Calculated properties

With r2SCAN+rVV10, we obtain for a C atom (bonded to H and 2 C, and to 3 Mo of the surface) of intact adsorbed HfCp2Me2 on bare (110)-oriented molybdenum surface (adsorbate coverage of 0.89 per nm²) (remark: partly dissociated, with a bond stretched by over 18%; at best metastable, as a reacted form is lower) a d(C–H) of 1.15 angstrom, a minimum C–C bond length of 1.48 angstrom, a longest C–C bond of 1.49 angstrom, a shortest adsorbate–surface C–Mo distance of 2.40 angstrom, a max. C-Mo bond length (adsorbate-substrate) of 2.47 angstrom and a vertical distance above the highest heavy atom of the adsorbate-free surface of 1.9 angstrom.